| Formula | System | Functional | Remark | Result |
|---|---|---|---|---|
| bare α-Al2O3(0001) | surface O atom (bonded to 3 Al, and to Si of the adsorbate; 0.2 Å below the adsorbate-free surface's top heavy atom) beside reacted SiH2Cl2 (split into SiH2 (on O) and 2 × Cl (on Al)), coverage 0.73 per nm² | r2SCAN ΔSCF on r2SCAN+rVV10 geometries | its lab check passed, but had no case like this; other products may be lower | core-level O 1s binding energy (from the vacuum level of the adsorbate-free surface, calibrated to one measured line) 536.21 eV; core-level O 1s binding-energy shift (relative to the substrate's own line) 0.87 eV; initial-state part of the O 1s shift (relative to the substrate's own line) 0.70 eV; final-state (screening) part of the O 1s shift (relative to the substrate's own line) 0.17 eV |
| hydroxylated monoclinic HfO2(-111), with 2.3 terminal OH and 2.3 bridging OH per nm² | surface O atom (bonded to 3 Hf, and to Al of the adsorbate; 1.3 Å below the adsorbate-free surface's top heavy atom) beside intact adsorbed AlMe3, coverage 0.76 per nm² | PBEsol ΔSCF on r2SCAN+rVV10 geometries | its lab check passed, but had no case like this | core-level O 1s binding energy (from the vacuum level of the adsorbate-free surface, calibrated to one measured line) 535.36 eV; core-level O 1s binding-energy shift (relative to the substrate's own line) 0.02 eV |
| (101) surface of α-cristobalite SiO2 with a single-silanol density of 4.9 nm⁻² | O atom (in C3H9O3Si; bonded to C and O; accepting an H bond from O) of the adsorbed product of the step O-SiMe3* + O3 → O-SiMe2(CH2-OOOH)* (earlier: SiMe3(NMe2) binds at O-H and loses NMe2 as HNMe2), coverage 0.61 × 10¹⁴ cm⁻² | PBEsol ΔSCF on r2SCAN+rVV10 geometries | its lab check passed, but had no case like this; the product may have lower forms | core-level O 1s binding energy (from the vacuum level of the adsorbate-free surface, calibrated to one measured line) 539.54 eV; core-level O 1s binding-energy shift (relative to the substrate's own line) 1.59 eV |
| Ru(0001)-(2×2) with 0.25 ML of O in hcp sites | O atom (bonded to C, and to Ru of the surface; one of 3 alike) of intact adsorbed tricarbonyl(2,3-dimethylbutadiene)ruthenium, coverage 0.99 × 10¹⁴ cm⁻² | PBEsol ΔSCF on r2SCAN+rVV10 geometries | its lab check passed, but had no case like this; at best metastable, as a reacted form is lower | core-level O 1s binding energy (from the Fermi level, calibrated to one measured line) 531.27 eV |
| clean Al(111) surface | O atom (in Cl3MoO; bonded to Mo) of the adsorbed product of the step MoOCl4 → MoOCl3* + Cl*, coverage 0.91 × 10¹⁴ cm⁻² | PBEsol ΔSCF on r2SCAN+rVV10 geometries | its lab check passed, but had no case like this; the product may have lower forms | core-level O 1s binding energy (from the Fermi level, calibrated to one measured line) 530.19 eV |
| hydroxylated wurtzite ZnO(0001) surface with 5.6 OH per nm² in bridge sites | surface O atom (bonded to H and 2 Zn; donating an H bond to O; 0.2 Å above the adsorbate-free surface's top heavy atom) beside reacted EtOH (split into C2H5O (on Zn) and H (on O)), coverage 0.92 × 10¹⁴ cm⁻² | PBEsol ΔSCF on r2SCAN+rVV10 geometries | the slab has an unscreened polarization field; the slab's own field lowers the top's lines by roughly 0.2 eV against the substrate's; other products may be lower | core-level O 1s binding energy (from the vacuum level of the adsorbate-free surface, calibrated to one measured line) 533.61 eV; core-level O 1s binding-energy shift (relative to the substrate's own line) 0.08 eV |
| a-InGaZnO4 functionalized with OH at 6.9 groups/nm² | surface O atom (bonded to Zn and Ga, and to Mo of the adsorbate; 0.6 Å below the adsorbate-free surface's top heavy atom) beside reacted MoO2Cl2 (split into ClMoO2 (on O) and Cl (on Ga)), coverage 0.86 × 10¹⁴ cm⁻² | r2SCAN ΔSCF on r2SCAN+rVV10 geometries | its lab check passed, but had no case like this; one small patch, and a learned potential made the glass; the surface is metastable, as it has a lower form; other products may be lower | core-level O 1s binding energy (from the vacuum level of the adsorbate-free surface, calibrated to one measured line) 536.32 eV; core-level O 1s binding-energy shift (relative to the substrate's own line) 1.77 eV; initial-state part of the O 1s shift (relative to the substrate's own line) 1.60 eV; final-state (screening) part of the O 1s shift (relative to the substrate's own line) 0.17 eV |
| Ir(111)-(2×2) with 0.25 ML of O in fcc sites | surface O atom (bonded to Ir, and to C of the adsorbate; 0.8 Å above the adsorbate-free surface's top heavy atom) beside reacted EtCOOH (split into C3H5O (on Ir and O) and OH (on Ir)), coverage 0.98 × 10¹⁴ cm⁻² | PBEsol ΔSCF on r2SCAN+rVV10 geometries | its lab check passed, but had no case like this; other products may be lower | core-level O 1s binding energy (from the Fermi level, calibrated to one measured line) 531.20 eV |
| amorphous HfO2 between TiN(001) electrodes with 5.2 more O per nm² | O atom (bonded to 3 Hf at 1.98 to 2.31 Å; 4.9 Å from the defect's centre; 4.4 Å into the amorphous HfO2 from the electrode's outer plane) at an O vacancy (4.2 Å into the amorphous HfO2 from the electrode's outer plane) in a stack | PBEsol ΔSCF on r2SCAN geometries | atoms' shifts narrowly missed their lab check; one small model of the interface; the stack has a lower, rebuilt form; includes a wider rearrangement of the stack; the oxide's binding energies are probably too high | core-level O 1s binding energy (from the Fermi level, calibrated to one measured line) 530.65 eV |
| bare TiN (100) substrate | O atom (bonded to 2 H, and to Ti of the surface) of intact adsorbed H2O, coverage 0.86 × 10¹⁴ cm⁻² | r2SCAN ΔSCF on r2SCAN+rVV10 geometries | its lab check passed, but had no case like this | core-level O 1s binding energy (from the Fermi level, calibrated to one measured line) 534.26 eV |
| gaseous acetylacetone (enol) (Hacac) | O atom (bonded to H and C; donating an H bond to O), free molecule | PBEsol ΔSCF on r2SCAN+rVV10 geometries | - | core-level O 1s binding energy (from the vacuum level, calibrated to one measured line) 538.72 eV; core-level O 1s binding-energy shift (relative to O bonded to 2 H in gaseous H2O) -1.18 eV |
| GaN(0001), with OH on three in four of the top Ga atoms and H2O on the rest | surface O atom (bonded to Ga, and to Mo of the adsorbate; 0.1 Å below the adsorbate-free surface's top heavy atom) beside the adsorbed product of the step O-H* + MoO2Cl2 → O-MoO2Cl* + HCl, coverage 0.95 per nm² | r2SCAN ΔSCF on r2SCAN+rVV10 geometries | its lab check passed, but had no case like this; the slab has an unscreened polarization field; the surface is metastable, as it has a lower form; the slab's own field lowers the top's lines by roughly 0.2 eV against the substrate's; the product may have lower forms | core-level O 1s binding energy (from the vacuum level of the adsorbate-free surface, calibrated to one measured line) 535.07 eV |
| bare (101) surface of anatase TiO2 | surface O atom (bonded to 2 Ti, and to Mo of the adsorbate; 0.2 Å above the adsorbate-free surface's top heavy atom) beside the adsorbed product of the step MoO2Cl2 → MoO2Cl* + Cl*, coverage 0.86 × 10¹⁴ cm⁻² | HSE06 ΔSCF on r2SCAN+rVV10 geometries | its lab check passed, but had no case like this; the product may have lower forms | core-level O 1s binding energy (from the vacuum level of the adsorbate-free surface, calibrated to one measured line) 536.77 eV; core-level O 1s binding-energy shift (relative to the substrate's own line) 1.13 eV |
| OH-terminated MgO(111) with a bridging OH density of 13.1 nm⁻² | O atom (in CH3O3S; bonded to S, and to 3 Mg of the surface) of the adsorbed product of the step OH* + MeSO3H → O3SMe* + H2O, coverage 1.09 × 10¹⁴ cm⁻² | PBEsol ΔSCF on r2SCAN+rVV10 geometries | its lab check passed, but had no case like this; the product may have lower forms | core-level O 1s binding energy (from the vacuum level of the adsorbate-free surface, calibrated to one measured line) 535.49 eV; core-level O 1s binding-energy shift (relative to the substrate's own line) 3.13 eV |
| amorphous Al2O3 MIM capacitor with Mo(110) electrodes | O atom (bonded to 3 Al at 1.83 to 1.91 Å and 1 Mo at 2.23 Å; 2.2 Å into the amorphous Al2O3 from the electrode's outer plane) in a stack | LAK ΔSCF on r2SCAN geometries | atoms' shifts narrowly missed their lab check; one small model of the interface; the stack has a lower, rebuilt form; the oxide's binding energies are probably too high | core-level O 1s binding energy (from the Fermi level, calibrated to one measured line) 531.28 eV |
| SiO2-covered Si(001) (model #2) | mean line of the regular O atoms inside the amorphous SiO2 in a stack | PBEsol ΔSCF on HSE06 geometries | one small model of the interface | core-level O 1s binding energy (from the valence band maximum of Si, calibrated to one measured line) 532.74 eV |
| Mo(110), with half a layer of O in threefold hollows (2×1) | O atom (bonded to H and O; donating an H bond to O) of intact adsorbed H2O2, coverage 0.89 per nm² | RPBE ΔSCF on r2SCAN+rVV10 geometries | at best metastable, as a reacted form is lower | core-level O 1s binding energy (from the Fermi level, calibrated to one measured line) 532.60 eV |
| pristine C54 TiSi2(001) | O atom (bonded to C; O-C 1.15 Å; one of 3 alike) of intact adsorbed W(CO)6, coverage 0.64 × 10¹⁴ cm⁻² | RPBE ΔSCF on r2SCAN+rVV10 geometries | its lab check passed, but had no case like this; the thin slab distorts; the surface is metastable, as it has a lower form; at best metastable, as a reacted form is lower; a charge-transfer final state, so the main line may lie higher | core-level O 1s binding energy (from the Fermi level, calibrated to one measured line) 532.40 eV |
| p(2×2) asymmetric-dimer reconstruction of clean Ge(100) | O atom (in O2; bonded to O, and to Ge of the surface; one of 2 alike) of reacted O3 (split into O (on Ge) and O2 (on Ge)), coverage 0.78 × 10¹⁴ cm⁻² | HSE06 ΔSCF on r2SCAN+rVV10 geometries | other products may be lower; less sure, as electrons probably drifted into a level that the hole pulls down | core-level O 1s binding energy (from the vacuum level of the adsorbate-free surface, calibrated to one measured line) 536.11 eV |
| amorphous HfO2 between W(110) electrodes | O atom (bonded to 2 Hf at 2.03 to 2.16 Å and 2 W at 2.17 Å; 1.6 Å into the amorphous HfO2 from the electrode's outer plane) in a stack | r2SCAN ΔSCF | atoms' shifts narrowly missed their lab check; one small model of the interface; the stack has a lower, rebuilt form; the oxide's binding energies are probably too high | core-level O 1s binding energy (from the Fermi level, calibrated to one measured line) 530.89 eV |
| W(110)/a-Al2O3/W(110) stack with 6.2 extra O atoms per nm² | O atom (bonded to 2 Al at 1.79 to 1.93 Å and 2 W at 2.25 to 2.27 Å; 1.9 Å into the amorphous Al2O3 from the electrode's outer plane) in a stack | PBEsol ΔSCF on r2SCAN geometries | atoms' shifts narrowly missed their lab check; one small model of the interface; the stack has a lower, rebuilt form; the oxide's binding energies are probably too high | core-level O 1s binding energy (from the Fermi level, calibrated to one measured line) 531.31 eV |